Calculated properties

r²SCAN+rVV10 gives ScRhO3 in R3c, #161 a density of 5.91 g cm⁻³ and an energy of cohesion of 6.12 eV atom⁻¹.
DFT (r2SCAN) predicts that Zr4TcOs3 in P4/mmm, #123 has a density of 12.22 g cm⁻³, an energy of cohesion of 7.26 eV atom⁻¹ and a density of states at the Fermi level of 0.289 per eV per atom.
r²SCAN+rVV10 gives SrAg2Se2 in P-3m1, #164 a density of 6.29 g cm⁻³, an E_compound − E_competing phases of 12 meV atom⁻¹ and an energy of cohesion of 3.75 eV atom⁻¹.
r²SCAN+rVV10 predicts that Rb2PdCl4 in P4/mmm, #123 has a density of 3.18 g cm⁻³, an E_compound − E_competing phases of -15 meV atom⁻¹ and an energy of cohesion of 3.29 eV atom⁻¹.
DFT (r2SCAN) gives HfWN in P4/nmm a density of 15.75 g cm⁻³, an energy of cohesion of 7.58 eV atom⁻¹ and a density of states at the Fermi level of 0.421 per eV per atom.
DFT (r2SCAN) gives RuCuBe2 in P4/mmm, #123 a density of 7.52 g cm⁻³, an E_compound − E_competing phases of 23 meV atom⁻¹, an energy of cohesion of 4.75 eV atom⁻¹ and a density of states at the Fermi level of 0.29 per eV per atom.
vdW-DF3-opt2 predicts that Ir3O6(O2) in P2/m, #10 has a density of 9.62 g cm⁻³, an E_compound − E_competing phases of 98 meV atom⁻¹ and a density of states at the Fermi level of 0.59 per eV per atom.
DFT (r2SCAN) gives NiSb2 in Pnnm a density of 7.92 g cm⁻³, an E_compound − E_competing phases of -22 meV atom⁻¹, an energy of cohesion of 3.44 eV atom⁻¹ and a density of states at the Fermi level of 0.42 per eV per atom. Measurements on it find a density of 8 g/cm³ (nisbite, calculated from X-ray cell).